threefold-coordinated Ge atom with one dangling bond and three Ge neighbours, near the interface between Al<sub>2</sub>O<sub>3</sub> and Ge(001), 0.7 Å into the Ge from interface 1, the upper (001) face of Ge against Al2O3, total charge +1, reaction: Ge-H + H on an anion → bare Ge + H2 | HSE06 + transition-state theory with a kT/h prefactor (remark: one path at one site in one model; the atom ends bonded to another, not bare; an end point may not be fully relaxed; not checked against measurements) | log10 k_−1 (k_−1 in s⁻¹, reverse step, ZPE-corrected) at 125 °C -4.8 | log10 k_−1 (k_−1 in s⁻¹, reverse step, ZPE-corrected) at 400 °C 2.7
gas-phase dissociation ZrF4(OMe2)⁺ (in loosely held pieces) → ZrF4 + Me2O⁺ | ωB97M-V//ωB97X-D3(BJ) (remark: not checked against measurements) | energy change on dissociation at 0 K 0.28 eV